First-principles data

formula, system, functional, remark, In 3d core-level binding energy shift relative to the In average in the defect-free film [eV]
amorphous In-Zn oxide (In:Zn = 2:1), "In atom (with a share of the trapped electrons; neighbours O at 2.08, 2.15, 2.19 and 2.35 Å; nearest metal In at 2.93 Å; 2.26 Å from the defect) at interstitial H (charge -1; as a hydroxyl; nearest metals Zn at 2.2 Å, In at 2.3 Å, In at 2.4 Å, In at 2.6 Å and Zn at 2.7 Å)", r²SCAN ΔSCF, "not checked against measurements; a learned potential made the glass; it may ionize in a larger cell; metals trap two of the electrons, and in HSE06 such forms are almost never as stable as charge +1; includes a lasting rearrangement of the glass; without the cell's charged background, about 0.2 eV higher per unit of positive charge", -0.64